DFT results

HSE06-D3(BJ) on r2SCAN+rVV10 geometries run on single-layer InSe covered by an antiparallel CdBr2 monolayer in the AbbA AcB arrangement, sites lettered from the bottom, anions in capitals, strained to a common lattice (remark: not checked against measurements; sensitive to the layer spacing, which this method didn't relax) finished: total energy relative to the AbbA BaC-stacked bilayer = 100.11 meV per unit cell
rev-vdW-DF2 run on antiparallel bilayer of SnS2 on GaSe midway between AbbA BaC and AbbA CbA stacking, sites lettered from the bottom, anions in capitals, strained to a common lattice (remark: not checked against measurements; sensitive to the choice of valence shells) finished: total energy relative to the AbbA BaC-stacked bilayer = 14.80 meV per unit cell, interlayer distance between facing atomic planes = 3.191 angstrom